We ran DFT (r2SCAN) on Mn4MoC2 (space group C2/c) and found that its mass per unit volume is 7.18 g/cm³, its energy relative to competing phases is 100 meV per atom, its cohesive energy of the solid is 4.82 eV atom⁻¹ and its Fermi-level density of states is 0.41 per eV per atom.
We ran hybrid DFT (HSE06) on CuKS (space group P63/mmc) and found that its theoretical energy gap is 1.73 eV.
When Ba2CuO5B (space group Pnma) (no spin) is calculated with DFT (r2SCAN), the theoretical energy gap is 0.88 eV.
When CuY2O4 (space group I4/mmm) is calculated with r²SCAN+U, the volume per atom is 12.3 A^3/atom.
We ran DFT (r2SCAN) on Pd2Ni (103) (space group I4/mmm) and found that its surface formation energy is 1.55 J/m^2.
When Zn3Pd2Mn (space group P4/mmm) is calculated with DFT (r2SCAN), the mass per unit volume is 9.10 g/cm³, the energy relative to competing phases is 25 meV per atom, the cohesive energy of the solid is 3.05 eV atom⁻¹ and the Fermi-level density of states is 0.42 per eV per atom.
When Ga2CoMnBaP (space group P4/nmm) is calculated with DFT (r2SCAN), the volume per atom is 20.3 A^3/atom.
When Ni2TeS2 (space group P-1) is calculated with r²SCAN+rVV10, the volume per atom is 18.1 A^3/atom.